Computed values

According to DD-r2SCAN, an interstitial H atom in 2H-MoS2 [#194] (spin magnetic moments of 1 and 0 μB in charge states 0 and -1, respectively) has a ΔQ in the one-dimensional configuration coordinate diagram (0/-1) of 1.18 amu^½ Å and a largest atom displacement on changing charge state, 0/-1 of 0.21 Å.
At the DD-r2SCAN level, an Os atom occupying a Ga lattice site in zinc-blende GaAs (spin magnetic moments of 0 and 1 μB in charge states +1 and 0, respectively) shows a ΔQ in the one-dimensional configuration coordinate diagram (+1/0) of 2.41 amu^½ Å and a largest atom displacement on changing charge state, +1/0 of 0.12 Å.
At the DD-r2SCAN level, Ti on Si's site next to interstitial H in β-Si3N4 [P63/m] (net spin 1 μB at charge -2 and 0 μB at charge -3, in a metastable form at charge -2) (remark: the pair isn't bound at some charges) shows a ΔQ in the one-dimensional configuration coordinate diagram (-2/-3) of 2.20 amu^½ Å and a largest atom displacement on changing charge state, -2/-3 of 0.18 Å.
At the HISS level, Al on Ga's site next to Li on Ga's site in wurtzite GaN [P63mc] (net spin 1 μB at charge -1 and 0 μB at charge -2) shows a ΔQ in the one-dimensional configuration coordinate diagram (-1/-2) of 1.93 amu^½ Å and a largest atom displacement on changing charge state, -1/-2 of 0.28 Å.
According to r²SCAN, N on the B site in BN [#216] (spin magnetic moments of 1 and 0 μB in charge states +1 and 0, respectively) has a ΔQ in the one-dimensional configuration coordinate diagram (+1/0) of 0.97 amu^½ Å and a largest atom displacement on changing charge state, +1/0 of 0.23 Å.
According to DD-r2SCAN, a N atom occupying an O lattice site complexed with the In vacancy in bixbyite In2O3 [#206] (In site in a shell of 6 O, mean radius 2.19 Å, charge states +2 and +1 with net moments of 0 μB and 1 μB respectively) (remark: it has rearranged away from the named sites; one charge is never the lowest (negative U)) has a ΔQ in the one-dimensional configuration coordinate diagram (+2/+1) of 3.03 amu^½ Å and a largest atom displacement on changing charge state, +2/+1 of 0.25 Å.
At the DD-r2SCAN level, the Ge vacancy in argutite (GeO2) (spin magnetic moments of 1 and 0 μB in charge states -3 and -4, respectively) shows a ΔQ in the one-dimensional configuration coordinate diagram (-3/-4) of 2.37 amu^½ Å and a largest atom displacement on changing charge state, -3/-4 of 0.17 Å.
At the r²SCAN level, a C atom occupying an O lattice site complexed with a F atom occupying an O lattice site in quartz (SiO2) [#154] (spin magnetic moments of 0 and 1 μB in charge states +3 and +2, respectively) (remark: one charge is never the lowest (negative U); the pair isn't bound at some charges; an unsure charge correction) shows a ΔQ in the one-dimensional configuration coordinate diagram (+3/+2) of 1.96 amu^½ Å and a largest atom displacement on changing charge state, +3/+2 of 0.18 Å.
According to r²SCAN, an Al atom occupying a Ga lattice site complexed with an O interstitial in InGaZnO4 [#10] (ordered cations, spin moment of 1 μB in the +1 charge state and 0 μB in the 0 charge state) (remark: one charge would lose its carrier to a band) has a ΔQ in the one-dimensional configuration coordinate diagram (+1/0) of 2.54 amu^½ Å and a largest atom displacement on changing charge state, +1/0 of 0.12 Å.
According to HISS, Al on Si's site next to interstitial Si in diamond cubic Si [Fd-3m] (net spin 1 μB at charge +2 and 0 μB at charge +1) (remark: it has rearranged away from the named sites) has a ΔQ in the one-dimensional configuration coordinate diagram (+2/+1) of 0.27 amu^½ Å and a largest atom displacement on changing charge state, +2/+1 of 0.01 Å.
According to HSE06+D3(BJ), V_O near the interface of amorphous SiO2 deposited on monolayer MoS2 (7.5 Å from interface 1 in a-SiO2, coordinated by 2 Si) (remark: one site in one model; one charge is only metastable; includes a wider rearrangement of the stack; not converged with the cell's size; this method missed its lab check; includes rebonding) has a ΔQ = (Σ mi ΔR_i²)^½ between charge states +2 and 0 of 25.1 amu^½ Å.
At the DD-r2SCAN level, Si on the C site complexed with an interstitial H atom in 4H-SiC (at the k site of the C sublattice, magnetization 0 μB (charge state +1) and 1 μB (charge state 0), metastable geometry in charge state 0) (remark: one charge is never the lowest (negative U)) shows a ΔQ in the one-dimensional configuration coordinate diagram (+1/0) of 0.94 amu^½ Å and a largest atom displacement on changing charge state, +1/0 of 0.34 Å.
According to HSE, B interstitial near the amorphous Al2O3/amorphous InGaZn4O7 interface (1.2 Å from interface 1 in a-InGaZn4O7, bonded to 3 O for q = +3 and to 3 O for q = +1) (remark: one site in one model; one charge is only metastable; the glass itself may hold the carrier; includes a wider rearrangement of the stack; not converged with the cell's size; its depth differs with its charge; this method missed its lab check; includes rebonding) has a ΔQ = (Σ mi ΔR_i²)^½ between charge states +3 and +1 of 32.0 amu^½ Å.
According to HISS, a N atom occupying an O lattice site complexed with an interstitial H atom in wurtzite ZnO [#186] (spin magnetic moments of 1 and 0 μB in charge states +3 and +2, respectively) (remark: one charge is never the lowest (negative U); the pair isn't bound at some charges) has a ΔQ in the one-dimensional configuration coordinate diagram (+3/+2) of 3.14 amu^½ Å and a largest atom displacement on changing charge state, +3/+2 of 0.20 Å.
According to HSE, Bi on Ga's site in β-Ga2O3 [C2/m] (on the Ga site with 6 O neighbours at a mean 2.00 Å, net spin 1 μB at charge +1 and 0 μB at charge 0) has a ΔQ in the one-dimensional configuration coordinate diagram (+1/0) of 1.85 amu^½ Å and a largest atom displacement on changing charge state, +1/0 of 0.13 Å.
According to DD-r2SCAN, an oxygen divacancy in α-Al2O3 (spin magnetic moments of 1 and 0 μB in charge states +3 and +2, respectively) (remark: one charge is never the lowest (negative U); the pair isn't bound at some charges) has a ΔQ in the one-dimensional configuration coordinate diagram (+3/+2) of 1.85 amu^½ Å and a largest atom displacement on changing charge state, +3/+2 of 0.19 Å.